DFT results

Compound & Symmetry & System & Theory & Remark & Result & expt. \\
\hline
La2Zn5Al & Cmcm & - & r2SCAN+rVV10 & - & shear modulus μ 38 GPa; elastic modulus (E) 98 GPa & - \\
Ag₂ZnGeTeS₃ & Cm & - & r2SCAN+rVV10 & - & calculated Eg^dir 0.52 eV & - \\
TlTbSe₂ & R3̄m & - & DFT (r2SCAN) & - & electron band mass 0.72 m0 & - \\
KRu₂Sb₂(001) surface & I4/mmm & - & r2SCAN+rVV10 & - & specific surface energy 0.47 J/m² & - \\
ZnTe & P6422 & - & r2SCAN+rVV10 & - & mass density 6.29 g/cm^3; formation energy ΔEcp relative to the most competing phases 141 meV atom⁻¹; cohesive energy per atom 2.49 eV atom⁻¹ & ZnTe (F-43m): density 5.636 g/cm³ (300 K), cohesive energy 2.4 eV per atom \\
BaWO3 & Pm-3m & (211) surface & r2SCAN+rVV10 & - & specific surface energy 1.60 J/m² & - \\
Mg₇Hg₈NiO₁₆ & C2/m & - & r2SCANh & the magnetic order is undecided & net spin moment 0.06 μ_B/atom & - \\
Zr₆PtSn & Pm3̄ & - & DFT (r2SCAN) & - & bulk modulus K 118 GPa & - \\
LaIr₃Ge₂ & Imma & - & DFT (r2SCAN) & - & charge-current spin polarization Pj (majority spin positive) 0.00 %; minimum directional plasma frequency 1.99 eV; ωp (maximum over directions) 4.61 eV; product of bulk resistivity and electron mean free path 33.1 10⁻¹⁶ Ω m²; best-axis ρλ product 17.8 10⁻¹⁶ Ω m²; ρ × λ (worst-case axis) 62.9 10⁻¹⁶ Ω m² & - \\
Pu3O4Te & P4/mmm & - & DFT (r2SCAN) & - & mass density 10.87 g/cm^3; formation energy ΔEcp relative to the most competing phases -18 meV atom⁻¹; cohesive energy per atom 6.10 eV atom⁻¹; D(EF) 0.77 per eV per atom & - \\
Gd2OSeF2 & P63/m & - & DFT (r2SCAN) & the magnetic order is undecided & net spin moment 0.00 μ_B/atom & - \\
Zr3Ta3N & Fd-3m & - & r2SCAN, with faces that a learned potential relaxed and DFT didn't & - & 5 nm particle formation energy from slabs optimized with a machine learning potential rather than DFT -0.195 eV atom⁻¹ & - \\
GaRu2O6 & P321 & - & DFT (r2SCAN) & - & net spin moment 0.00 μ_B/atom & - \\
Ga₂Ti₅N₃ & R3̄m & chlorine interstitial (Clᵢ) & DFT (r2SCAN) & - & binding energy of a single interstitial Cl atom -2.71 eV; partial atomic volume of a single added Cl atom 18.5 Å^3; total magnetic moment of the cell with one extra Cl atom relative to the pristine cell 0.00 μB & - \\
Nb₅Se₂ & I4/mmm & - & rev-vdW-DF2 & - & net spin moment 0.00 μ_B/atom & - \\
SrNi₂Ge & P6₃/mmc & - & DFT (r2SCAN) & - & mass density 6.06 g/cm^3; formation energy ΔEcp relative to the most competing phases 1 meV atom⁻¹; cohesive energy per atom 4.16 eV atom⁻¹; D(EF) 0.55 per eV per atom & - \\